DFT results

Within r2SCAN, the (100) surface of CoCuZr (Imma, no. 74) is found to have a γ$_{surf}$ of 2.1 J/m^2.
The (01$\bar{1}$8) surface of Co$_2$Fe$_2$Ge (R$\bar{3}$m, no. 166) was studied in r2SCAN, where its γ$_{surf}$ equals 2.2 J/m^2.
The (112) surface of Cu$_2$GaTe$_3$ (Imm2, no. 44) was studied in r2SCAN+rVV10, where its γ$_{surf}$ equals 0.6 J/m^2.
Within r2SCAN, the (103) surface of Co$_2$SiZn (P4/mmm, no. 123) is found to have a γ$_{surf}$ of 2.0 J/m^2.